Calculated properties

[r2SCAN meta-GGA] Sc2WN4 (Fddd, No. 70): average electron effective mass = 0.40 m0
[r2SCAN meta-GGA] Ga3AlN4 (I-42m, No. 121), [001] axis strained uniaxially by -1.5%: a-axis length = 4.496 Å, unit-cell parameter c = 8.802 Å, ρ_calc = 5.454 g/cm^3, mean nearest-neighbour (NN) spacing = 1.909 Å, shortest Al nearest-neighbour distance = 1.884 Å, largest Al–ligand distance in the first coordination shell = 1.884 Å